[DFT-PBEsol] clean Si(001)-2×1, band of the scissor of SiH2 bonded to Cl and Si (one mode per cell) at the reacting site after the step SiH3Cl(g) → SiH2Cl* + H* (at the two atoms of one dimer (bare Si and bare Si)), 2.4 nm² cell (remark: the product may have lower forms): harmonic frequency ω = 878 cm^-1
[hybrid DFT (HSE06)] oxygen vacancy (V_O) close to the interface between amorphous HfO2 and amorphous InGa3Zn2O8, 0.1 Å into the amorphous HfO2 from interface 2, at a site bonded to 2 Hf + 1 In + 1 Zn, Fermi level at the VBM of amorphous InGa3Zn2O8, against O2 molecules (remark: one site in one model; not converged with the cell's size; not checked against measurements): formation energy (q = +1) = 1.23 eV
[RPBE ΔSCF on r2SCAN+rVV10 geometries] Mo(110), with half a layer of O in threefold hollows (2×1), Br atom (bonded to Hf) of intact adsorbed HfBr4, coverage 0.89 per nm² (remark: not checked against measurements; partly dissociated, with a bond stretched by over 18%): BE(Br 3d5/2) + Φ(adsorbate-free surface) − BE(Br 3d5/2, Br bonded to Hf in HfBr4 gas) = -2.10 eV
[PBEsol on r2SCAN+rVV10 geometries] Al in place of Zr at the 180° domain wall on (010) in polar orthorhombic (Pca21) ZrO2, with the tetragonal pattern reversed and the polar layers in register, which is locally Pbca, charge -1, defect at (0, 0, 0) of the non-polar parent's cell, one defect per 54 Å² of wall, wall moving with oxygen crossing the cation plane (remark: not checked against measurements): ΔE‡ for motion of the undefected domain wall, same area of wall = 0.650 eV
[HSE06 on r2SCAN geometries] InGaZnO4 (amorphous), O atom (bonded to 1 In, 1 Ga and 1 Zn; to 1 In, 1 Ga and 2 Zn without the defect; 2.72 Å from the defect) at an O vacancy (charge 0; the missing O was bonded to 1 In, 1 Ga and 1 Zn; nearest metals In at 1.4 Å, Ga at 1.6 Å, Zn at 2.3 Å, Zn at 2.8 Å and Zn at 3.0 Å) (remark: such values missed their lab check; a learned potential made the glass): ¹⁷O quadrupole coupling constant (C_Q) = 1.98 MHz
[PBEsol (partly with r2SCAN force constants) + T-matrix and Boltzmann transport] zinc-blende GeSi, zirconium substituting for silicon, ordered structure, neutral charge state, off-center Zr, defect concentration 1×10²⁰ cm⁻³ (remark: the same calculation in r2SCAN missed its lab check; from a small supercell, whose images affect the defect strongly; the real, disordered material conducts heat much less well): avg. phonon-defect relaxation rate 1/τ_def (f = 0.5 THz) = 0.079 ns⁻¹, avg. phonon-defect relaxation rate 1/τ_def (f = 1 THz) = 1.6 ns⁻¹, avg. phonon-defect relaxation rate 1/τ_def (f = 1.5 THz) = 14 ns⁻¹, avg. phonon-defect relaxation rate 1/τ_def (f = 2 THz) = 190 ns⁻¹, avg. phonon-defect relaxation rate 1/τ_def (f = 3 THz) = 110 ns⁻¹, avg. phonon-defect relaxation rate 1/τ_def (f = 4 THz) = 100 ns⁻¹
[r2SCAN ΔSCF on r2SCAN+rVV10 geometries] α-cristobalite SiO2(101) with 4.9 Q³ silanols/nm², O atom (in C5H13O2Si; bonded to C and Si; accepting an H bond from O; one of 2 alike) of the adsorbed product of the step O-H* + Si(nPr)(OMe)3 → O-Si(nPr)(OMe)2* + MeOH, coverage 0.61 × 10¹⁴ cm⁻² (remark: not checked against measurements; the product may have lower forms): core-level O 1s binding-energy shift (relative to O bonded to C and Si in gaseous Si(nPr)(OMe)3) = 0.49 eV, initial-state part of the O 1s shift (relative to O bonded to C and Si in gaseous Si(nPr)(OMe)3) = 1.28 eV, final-state (screening) part of the O 1s shift (relative to O bonded to C and Si in gaseous Si(nPr)(OMe)3) = -0.79 eV
[r2SCAN+rVV10] hydroxylated monoclinic HfO2(-111), with 2.3 terminal OH and 2.3 bridging OH per nm², reaction OH* + MeSO3H → O3SMe* + H2O (surface group's replacement), 1.31 nm² cell (remark: a more strongly bound state lies off this path): ZPE shift of the initial-state adsorption energy (before reaction) = 0.03 eV